Simulation summary

LDA gives neutral antisite Zn on the Sn sublattice (Zn_{Sn}) in orthorhombic Mg3ZnSn2O8 [No. 44] (28-atom cell, from the pure elements) (remark: doubtful: it includes the strain energy of another functional's geometry) a formation enthalpy of 4.6 eV.
SCAN+rVV10 predicts that the (0 0 1) facet of orthorhombic Ta2WGe6 [No. 21] (20.1 Å film) has a DOS within ~0.2 eV of E_F of 0.480 states/eV per atom.
r²SCAN gives the (1 1 0) facet of orthorhombic SrPb2F6 [No. 71] (10.1 Å film) an E_surf of 0.3 J/m2.
r²SCAN predicts that PdAgZn2 [Fm-3m] has a length of lattice vector a of 6.168 Å.
r²SCAN gives a neutral vacancy on the Cd sublattice (V_{Cd}) (site 2 of 2) in orthorhombic Cd3ZnO4 [No. 65] (32-atom cell) a total spin moment m_s of the cell of 1.94 μ_B and a maximum site-projected spin moment of 0.187 μ_B.
mBEEF predicts that the (1 0 0) facet of orthorhombic Mg3Ir2Cu [No. 65] (8.6 Å film) has a WF of 3.9 eV.
r²SCAN+SOC predicts that orthorhombic Sc3Rh [No. 62] has a DOS within ~0.4 eV of E_F of 0.936 states/eV per atom.
r²SCAN gives a neutral vacancy on the O sublattice (V_{O}) in cubic Ba2PtInO6 [No. 225] (30-atom cell) a mean outward relaxation of the nearest neighbours around the defect of 0.060 Å and a displacement d_max of the most displaced host atom of 0.244 Å.